Calculated properties

iridium interstitial in amorphous W2N (largest-void insertion with ionic relaxation, mean of the per-site values) was studied in r2SCAN (remark: a learned potential made the glass), where its Bader partial charge of iridium at rest, not at the saddle point equals -0.83 e, its Bader volume of Ir at its equilibrium site equals 18.5 Å3, its magnetic moment on Ir at its relaxed site equals 0.0 Bohr magnetons and its dNN of Ir at its relaxed site equals 2.31 Å. The reaction Ru(PhEt)(Et-chd·H)* + H2 → RuH(PhEt)* + Et-chd·H2 on amorphous TiO2 with 4.1 OH per nm², carrying the product of O-H* + Ru(PhEt)(Et-chd) → O-Ru(PhEt)(Et-chd·H)* (1.46 nm² cell) was studied in rev-vdW-DF2//r2SCAN+rVV10 (remark: not checked against measurements; one patch of a glass that a learned potential made; the precursor's own reaction is doubtful), where its energy of the adsorbed products relative to the separated reactants equals 0.04 eV, its reaction energy between isolated reactants and isolated products equals 0.59 eV, its ΔE, separated reactants → separated products, annealed surface equals 0.08 eV and its byproduct desorption energy, E_des equals 0.55 eV. Within r2SCAN + Landauer transport, the (31-41) twinning boundary in Re (hcp) (remark: this method missed its lab check) is found to have an area-normalized resistance of 1.83 fΩ m², a mean electron reflectance of 67.2 % and a G/A (Landauer) of 0.3677 ×10¹⁵ S/m². Within RPBE ΔSCF on r2SCAN+rVV10 geometries, a C atom (in C4H9S; bonded to 2 H and 2 C; one of 2 alike) of reacted BuSH (split into C4H9S (on Rh) and H (on Rh)) on adsorbate-free Rh (111) facet (at a coverage of 1.01/nm²) (remark: not checked against measurements; other products may be lower) is found to have a core-level C 1s binding-energy shift (relative to C bonded to 2 H and 2 C in gaseous BuSH, 1.52 and 1.53 Å from its heavy neighbours, after adding the adsorbate-free surface's work function) of -1.26 eV. An In atom (neighbours O at 2.12, 2.14, 2.18, 2.23, 2.31 and 2.32 Å; nearest metal Zn at 3.00 Å; 4.84 Å from the defect) at an O vacancy (charge +1; the missing O was bonded to 2 In and 2 Zn; nearest metals In at 2.0 Å, Zn at 2.3 Å, Zn at 2.5 Å, In at 2.7 Å and Zn at 3.2 Å) in amorphous In-Zn oxide (In:Zn = 1:2) was studied in LAK on r2SCAN geometries (remark: a learned potential made the glass; it may ionize in a larger cell; this form is never the stable one in HSE06), where its atomic s spin population ρs in the PAW sphere equals 0.002 electrons, its p spin population ρp inside the atom's PAW sphere equals 0.000 electrons and its net spin of d character in the atom's projector augmented-wave sphere equals 0.001 electrons. Within HSE06-D3(BJ)//r2SCAN+rVV10, the etch step (*Si)3Si• + CHF3(g) → (*Si)3SiF + CHF2(g) (the dangling bond taking F from CHF3) on Si(111), with one F on each top Si atom (1.15 nm² cell) (remark: this method missed its lab check on barriers; semilocal DFT tends to lower or remove radicals' barriers) is found to have an intrinsic activation energy (relative to the adsorbed reactant) of 1.16 eV, an energy of the transition state relative to the isolated reactants of 0.99 eV, a reverse activation barrier relative to an intermediate of 1.22 eV and a largest cumulative energy rise from any state to a later one on the reaction and desorption pathway of 1.16 eV. Within ωB97X-D3(BJ), the Rh(CH2CHCH2)3 + AlH(CH3)2 → RhH(CH2CHCH2)2 + Al(CH2CHCH2)(CH3)2 TS (ligand exchange, gas phase) (step 1 of the 2-step path with 2S+1 = 1) is found to have a length of the Rh–C bond that is cleaved in the reaction of 2.29 Å, a Mayer bond order of the reaction's scissile Rh–C bond of 1.02, a length of the Al–H bond that is cleaved in the reaction of 1.62 Å, a Mayer bond order of the reaction's scissile Al–H bond of 0.75, a distance between the Rh and H atoms that become bonded in the reaction of 2.51 Å and a rhodium-hydrogen bond order from Mayer analysis for the bond that the reaction forms of 0.16. Within r2SCAN + T-matrix and Boltzmann transport, a substitutional In impurity at the Be site (InBe) in wurtzite beryllium monoxide (space group No. 186) (-1 charge state, 1 × 10²⁰ defects per cm³, at 300 K within the relaxation time approximation, excluding scattering by free carriers) (remark: this method missed its lab check on dopants that give free carriers; the defect's scattering is probably a little low) is found to have a phonon frequency at 50% cumulative lattice thermal conductivity of 9.7 THz and a phonon mean free path at 50% cumulative thermal conductivity of 26 nm. An O atom (neighbours Ga at 1.86 Å (which has 3 O), Ga at 1.90 Å (4 O), Zn at 2.15 Å (5 O), Zn at 2.22 Å (4 O); 2.67 Å from the defect) at an O vacancy (charge +1; the missing O was bonded to 1 In, 1 Ga and 2 Zn; nearest metals Ga at 1.9 Å, Zn at 2.0 Å, Zn at 2.3 Å, In at 2.8 Å and Ga at 3.5 Å) in amorphous InGaZnO_x (In/Ga/Zn molar ratio 1/3/6) was studied in LAK on r2SCAN geometries (remark: not checked against measurements; a learned potential made the glass; this form is never the stable one in HSE06), where its isotropic hyperfine interaction constant of the ¹⁷O nucleus equals -71.5 MHz, its principal ¹⁷O hyperfine coupling constant of smallest magnitude equals -57.3 MHz, its principal ¹⁷O HFCC (middle in magnitude) equals -57.8 MHz and its oxygen-17 principal hyperfine parameter A of largest magnitude equals -99.4 MHz. Ni migration by the vacancy mechanism in ZrB2 (space group P6/mmm) (on Zr's site, paired with a vacancy of Zr) was studied in PBEsol on r2SCAN geometries (remark: the same calculation in r2SCAN missed its lab check; may not be converged with the cell's size; an upper bound; a lower path may be missing), where its activation energy of diffusion at a fixed vacancy concentration equals 4.34 eV. The reaction SnH4(g) + H* → SnH3* + H2(g) (exchange with a surface group; the two bonds swap partners) at a surface Ge atom on H/Ge(110) (surface supercell of 1.36 nm²) was studied in rev-vdW-DF2//r2SCAN+rVV10 (remark: not checked against measurements; other bonds change too; the product isn't quite the equation's), where its energy of the separated products relative to the separated reactants equals 0.12 eV, its energy of reaction from isolated reactants to adsorbed products, before any product desorbs equals 0.08 eV and its E_des (product) equals 0.04 eV. Within rev-vdW-DF2, Al/Sc-terminated Al3Sc(111) with one Sc atom 0.2 Å below the surface replaced by Sb (Sb does not stay on-site when relaxed) is found to have a Sb height above the topmost atoms of the clean surface of 1.22 Å, an off-site relaxation distance of antimony of 1.49 Å, a nearest Sb–Al separation of 2.95 Å, a Bader effective charge of Sb of -0.60 e and a maximum host-atom displacement of 0.15 Å. the gas-phase dissociative ionization e⁻ + CH2FCH2 → CH2F + CH2⁺ + 2 e⁻ (parent molecule: 2-fluoroethyl radical) was studied in PBE0-D3(BJ)//ωB97X-D3(BJ) (remark: not checked against measurements), where its thermochemical threshold at 0 K equals 14.73 eV. An In atom (bonded to 6 O at 2.09 to 2.30 Å) in amorphous In-Ga-Zn oxide (In:Ga:Zn = 5:1:3) (defect-free, quenched sample 3) was studied in HSE06 on r2SCAN geometries (remark: such values missed their lab check, which had only other elements; a learned potential made the glass), where its nuclear quadrupole interaction constant C_Q(¹¹⁵In) equals -206 MHz. Within PBEsol, the band of the N-H stretch of hydrogen-bonded NH bonded to three Al (one mode per cell) at the reacting site after the step N-H* + HfCl4 → N-HfCl3* + HCl on AlN(10-10) surface with each top-layer Al capped by one NH2 and each top-layer N by one H (simulation cell of 0.9 nm²) (remark: the product may have lower forms) is found to have a harmonic frequency of 2927 cm-1. Within PBE0-D3(BJ)//ωB97X-D3(BJ), the reactant complex of the gas-phase reaction CH3C(O)OH + Si(OCH3)(OSiH3)3 → CH3OH + Si(OSiH3)3(OC(O)(CH3)) (singlet; second reactant: a molecular model of a methoxy group; surface modeled: silica) (remark: not checked against measurements) is found to have a relative enthalpy at 298 K (vs. separated reactants) of -44.0 kJ/mol. Within PBEsol (partly with r2SCAN force constants) + T-matrix and Boltzmann transport, a substitutional As impurity at the B site (AsB) in boron nitride (space group No. 216) (defect charge +2, carrier-phonon scattering not included) (remark: the same calculation in r2SCAN missed its lab check on dopants that give free carriers; the defect's scattering is probably a little low; from a small supercell, whose images affect the defect strongly) is found to have a defect density required to reduce the lattice thermal conductivity by 10% at 300 K of 2.7e+18 cm⁻³ and a defect density required to reduce the lattice thermal conductivity by 50% at 300 K of 5.8e+19 cm⁻³. Within r2SCAN-D4//ωB97X-D3(BJ), the gas-phase dissociative electron attachment e⁻ + AlCl(NMe2)2 → AlCl(NMe2) + NMe2⁻ (remark: not checked against measurements) is found to have a thermochemical threshold at 0 K of 3.16 eV. Within r2SCAN+rVV10, a (001) superlattice of rutile TiO2 and HfO2 (3 and 3 cation planes in turn, stress-free, space group Pm, the ideal rutile cell's axes a ≤ b) (remark: this method missed its lab check; functionals give different space groups; the cell is polar, so this may be a frozen ferroelectric's response; undoped rutile TiO2 comes out much too soft) is found to have a soft-mode frequency (E ∥ a) of 64 cm-1, an ω_soft (E ∥ b) of 64 cm-1, a polar soft-mode frequency ωSM along c of 94 cm-1, a soft-mode share of the a-axis lattice permittivity of 0.56, a soft-mode share of the b-axis lattice permittivity of 0.25 and a relative contribution of the soft mode to the lattice dielectric constant along c of 0.20. Within r2SCAN, a Zn atom (bonded to 4 O; 2.60 Å from the defect) at interstitial H (charge +1; as a hydroxyl; nearest metals Zn at 2.3 Å, Ga at 2.4 Å, Zn at 2.6 Å, Zn at 2.8 Å and Ga at 3.1 Å) in amorphous Ga-Zn oxide (Ga:Zn = 2:1) (remark: such values missed their lab check; a learned potential made the glass; the sign means little, as η is near 1) is found to have a ⁶⁷Zn quadrupole coupling constant (C_Q) of 15.9 MHz and a quadrupolar asymmetry of 0.96. Within r2SCAN+rVV10, antipolar o-Hf0.5Zr0.5O2 (Pbca) with 6.25% Al cation substitution compensated by 1.56% vacancies on the O sublattice (in-plane lattice fixed to the polar phase's (111) plane at -2% biaxial strain, most stable orientation of this phase, one Hf15Zr15Al2O63 special quasirandom structure) is found to have an effective coordination number of O of 3.4 and an average bond distance of O to its bonded neighbors of 2.108 Å. Within CCSD(T)//ωB97X-D3(BJ), the gas-phase DI channel e⁻ + ClOF → 2e⁻ + ClF⁺ + O (remark: not checked against measurements) is found to have a thermochemical threshold at 0 K of 14.20 eV. Within B2GP-PLYP-D3(BJ)//ωB97X-D3(BJ), the gas-phase dissociative ionization e⁻ + GeCl3(Me-amd) → GeCl3⁺ + Me-amd + 2 e⁻ (Me-amd: N,N'-dimethylacetamidinato) (remark: not checked against measurements) is found to have a thermochemical threshold at 0 K of 12.01 eV. an isolated pair of neutral H and Rh atoms (lowest electronic state found, head-on collision, by centre-of-mass energy) was studied in scalar-relativistic MP2 (remark: not checked against measurements), where its closest-approach distance at 1000 eV equals 0.1903 Å and its closest-approach distance at 3000 eV equals 0.1021 Å.